- Ag1 In1 Pd1 Ti1 (F-43m, No. 216): DFT-r2SCAN Fermi-level density of states 0.51 per eV per atom
- C16H18 (C2/c, No. 15): r2SCAN+rVV10 average Bader volume of C 9.1 Å3, average Bader volume of H 6.8 Å3
- Ag2 Mg3 Sr2 (C2/m, No. 12): DFT-r2SCAN hyperbolic spectral bandwidth Δ(ħω) 0.00 eV, mean imaginary part of the interband dielectric function from 800 to 2500 nm 38
- ScVGe (I4/mmm): DFT-r2SCAN mean Bader effective charge QB of Sc 1.53 e, mean Bader effective charge QB of V 0.42 e, mean Bader effective charge QB of Ge -1.94 e
- InZrTe2 (R3m): r2SCAN+rVV10 density of states at the Fermi level with spin-orbit coupling 0.56 per eV per atom
- Ag2 Mg3 Rh2 (Cmmm, No. 65): DFT-r2SCAN mean imaginary part of the interband dielectric function from 800 to 2500 nm 35
- Na2Zn(SO4)2·4H2O (P21/c): DFT-r2SCAN elastic constant C44 21.9 GPa, elastic constant C55 20.8 GPa, elastic constant C66 29.0 GPa, elastic constant C15 -1.9 GPa, elastic constant C25 -1.6 GPa, elastic constant C35 2.7 GPa
- La4Au3Al (Pmm2): DFT-r2SCAN n(La 5d) per atom summed over filled states 2.2, EF-referenced center of mass of the occupied La 5d partial DOS -2.02 eV, n(La 4f) per atom summed over filled states 0.2, EF-referenced center of mass of the occupied La 4f partial DOS -1.82 eV, n(Au 5d) per atom summed over filled states 9.5, EF-referenced center of mass of the occupied Au 5d partial DOS -5.03 eV
- Fe2 N4 Sr3 (Pnna, No. 52): r2SCAN shifted to the HSE06 gap a-axis refractive index at 589 nm 2.84, index of refraction for b-polarized light (589 nm) 3.35, index of refraction for c-polarized light (589 nm) 2.71
- Ta5Mo3 (P2/m): DFT-r2SCAN elastic constant C11 347 GPa, elastic constant C12 164 GPa, elastic constant C13 171 GPa, elastic constant C22 324 GPa, elastic constant C23 214 GPa, elastic constant C33 287 GPa
- Ba1 O6 P1 V1 (P21/c, No. 14): DFT-HSE06 theoretical energy band gap 4.1 eV
- α′-Ag3In: DFT-r2SCAN Re(ε) at 633 nm -21, Im(ε) at 633 nm 8.2